At the DFT (r2SCAN) level, NbFe in Cmmm (remark: not the ground state) shows a calculated energy band gap of 0.00 eV.
According to DFT (PBE), HfZr3Cr2N6 in P-3m1 has a calculated energy band gap of 0.00 eV.
At the DFT (r2SCAN) level, CSn3 in P-4m2 shows a calculated energy band gap of 0.00 eV.
At the DFT (LDA) level, Hg3Zn2Se2Te3 in R3m (ε_[11-20] = +2.4%, uniaxial) (remark: doubtful: the gap is so narrow that the bands may be crossed or inverted) shows a calculated energy band gap of 0.03 eV.
According to DFT (PBE), SrTi2B2O7 in R32 (ε_[11-20] = +3%, uniaxial) (remark: doubtful: the gap is so narrow that the bands may be crossed or inverted) has a calculated energy band gap of 0.13 eV.
According to DFT (PBE), BaO2 (barium peroxide) in Cmmm (remark: doubtful: it relaxed to a cell whose proportions differ from the given one's by over 8%) has a calculated energy band gap of 2.50 eV.
At the DFT (PBEsol) level, CrFeSTe in P3m1 shows a calculated energy band gap of 0.00 eV.
According to BLYP, rhombohedral sodium hexafluoroarsenate in R-3 has a calculated energy band gap of 5.29 eV.